First-principles data

With LDA, we obtain for neutral P on the Sb site (site 1 of 2) in In₃Ga₂P₂Sb₃ in No. 5 (30-atom supercell) a theoretical energy gap between occupied and unoccupied states of 0.070 eV.

Calculations on Ti replacing Mg in wurtzite magnesium telluride (site fraction 1/24) with HSE06 yield a theoretical energy gap between occupied and unoccupied states of 2.400 eV, a total spin magnetic moment of the cell of 2 μ_B and a maximum spin magnetic moment on a single atom of 1.633 μ_B.

Calculations on Sb replacing Sn in Sc₃BSn in No. 166 (site fraction 1/7) with r²SCAN+rVV10 yield a theoretical energy gap between occupied and unoccupied states of 0.000 eV.

Calculations on Cd replacing Ta in TaAs (tantalum monoarsenide) in No. 109 (5.56% Cd doping) with HSE06 yield a theoretical energy gap between occupied and unoccupied states of 0.000 eV.

With HSE06, we obtain for As replacing Zn (site 1 of 8) in ZnS (zinc monosulfide) in No. 156 (site fraction 1/24) (remark: doubtful: the run may have ended in a false, metastable or unconverged electronic or spin state) a theoretical energy gap between occupied and unoccupied states of 0.496 eV.

With GGA-PBEsol, we obtain for Zn replacing Ga (site 1 of 5) in Ga₅AlAs₄Sb₂ in No. 156 (site fraction 1/20) a theoretical energy gap between occupied and unoccupied states of 0.000 eV.

With LDA, we obtain for a neutral Sc interstitial in Y₂Sc₃InN₆ in No. 25 (24-atom supercell) a theoretical energy gap between occupied and unoccupied states of 0.000 eV.

Calculations on Bi replacing Sb in InGaAsSb in No. 17 (site fraction 1/8) with r²SCAN yield a theoretical energy gap between occupied and unoccupied states of 0.000 eV.

Calculations on Hg replacing In (site 4 of 7) in In₇GaAs₆Sb₂ in No. 6 (7.14% Hg doping) with HSE06 yield a theoretical energy gap between occupied and unoccupied states of 0.000 eV.

Calculations on neutral Cu on the As site in CuIn₃As₂Se₂ in No. 115 (32-atom supercell) with GGA-PBEsol yield a theoretical energy gap between occupied and unoccupied states of 0.000 eV.

Calculations on Mo8Cr4S8AsSe15 in P3m1 with HSE12s yield a theoretical energy gap between occupied and unoccupied states of 0.000 eV and a maximum spin magnetic moment on a single atom of 2.920 μ_B.

Calculations on Fe replacing Ga in hexagonal YGaO₃ in No. 185 (site fraction 1/6) with GW (G0W0@r²SCAN) yield a theoretical energy gap between occupied and unoccupied states of 3.649 eV.

Calculations on Cd₃HgSe₂Te₂ in No. 6 with GGA-PBEsol yield a theoretical energy gap between occupied and unoccupied states of 0.000 eV.

With HISS, we obtain for Sn replacing Se in tetragonal copper cadmium germanium selenide (site fraction 1/16) a theoretical energy gap between occupied and unoccupied states of 0.000 eV.

With DD-RSH-CAM, we obtain for O substituting for N (site 1 of 3) in Mg2TiSiN4 in Pmn21 (1 in 16) a theoretical energy gap between occupied and unoccupied states of 3.324 eV, a total spin magnetic moment of the cell of 1 μ_B and a maximum spin magnetic moment on a single atom of 0.878 μ_B.

With HSE06, we obtain for P replacing Te (site 2 of 4) in WMo₂Se₂Te₄ in No. 156 (site fraction 1/28) a theoretical energy gap between occupied and unoccupied states of 0.499 eV, a total spin magnetic moment of the cell of 1 μ_B and a maximum spin magnetic moment on a single atom of 0.196 μ_B.

With SOGGA, we obtain for neutral Al on the As site (next to 1 Al and 3 B) in GaAl₂BAs₄ in No. 160 (32-atom supercell) (remark: doubtful: the moment doesn't fit the electron count, so bands are partly filled on this k-mesh) a theoretical energy gap between occupied and unoccupied states of 0.000 eV.

With r²SCAN, we obtain for rock salt stannous selenide a theoretical energy gap between occupied and unoccupied states of 0.000 eV.

Calculations on Si substituting for Se in stannite Cu2CdSnSe4 in I-42m (1 in 16) with r²SCAN+D3(BJ) yield a theoretical energy gap between occupied and unoccupied states of 0.000 eV.

Calculations on a neutral Zn vacancy in CdZnSn2As4 in I-4 (40-atom cell) with GGA-PBEsol yield a theoretical energy gap between occupied and unoccupied states of 0.000 eV.

With rev-vdW-DF2, we obtain for Na replacing Bi (site 2 of 2) in rhombohedral barium bismuth oxide in No. 148 (site fraction 1/8) (remark: doubtful: the cell's symmetry or starting geometry may have kept it from a lower structure) a theoretical energy gap between occupied and unoccupied states of 0.000 eV.

Calculations on neutral In on the As site (site 2 of 4) in In₂AlPAs₂ in No. 156 (48-atom supercell) with HSE06 yield a theoretical energy gap between occupied and unoccupied states of 0.000 eV.

With r²SCAN+rVV10, we obtain for In replacing Zn in Cu₂ZnSiSe₂Te₂ in No. 5 (25% In doping) a theoretical energy gap between occupied and unoccupied states of 0.000 eV.

Calculations on Cs2MgCrH6 in P-3m1 with HSE06 yield a theoretical energy gap between occupied and unoccupied states of 2.120 eV and a maximum spin magnetic moment on a single atom of 1.987 μ_B.

With rev-vdW-DF2, we obtain for Ga replacing Hg (site 3 of 3) in Hg₃ZnTe₄ in No. 160 (site fraction 1/12) a theoretical energy gap between occupied and unoccupied states of 0.000 eV.

With GGA-PBEsol, we obtain for Hf replacing Sc in Sc₃MoO₆ in No. 148 (site fraction 1/12) (remark: doubtful: two programs disagree under PBEsol) a theoretical energy gap between occupied and unoccupied states of 0.372 eV.

With BLYP, we obtain for Ru substituting for Co (site 2 of 2) in CaCo2P2 in P3221 (1 in 12) a theoretical energy gap between occupied and unoccupied states of 0.000 eV.

With DD-r²SCANH, we obtain for Pb replacing Sb (site 2 of 2) in RbSbS₂ in No. 2 (12.5% Pb doping) a theoretical energy gap between occupied and unoccupied states of 1.679 eV, a total spin magnetic moment of the cell of 1 μ_B and a maximum spin magnetic moment on a single atom of 0.211 μ_B.

With mBEEF, we obtain for Bi replacing Sb (site 1 of 3) in In₅GaP₃Sb₃ in No. 156 (site fraction 1/9) a theoretical energy gap between occupied and unoccupied states of 0.000 eV.

With HSE06+D3(BJ), we obtain for the neutral Al vacancy (site 2 of 4) in Ga₄Al₄Se₇S in No. 156 (48-atom supercell) a theoretical energy gap between occupied and unoccupied states of 0.000 eV.

Calculations on neutral Ca on the Sb site in Ca₂MnSbO₆ in No. 12 (40-atom supercell) with HSE06 (remark: not the ground state) yield a theoretical energy gap between occupied and unoccupied states of 0.000 eV, a total spin magnetic moment of the cell of 13 μ_B and a maximum spin magnetic moment on a single atom of 3.079 μ_B.

With HISS, we obtain for Hg6ZnSe3Te4 in Cm a theoretical energy gap between occupied and unoccupied states of 0.035 eV.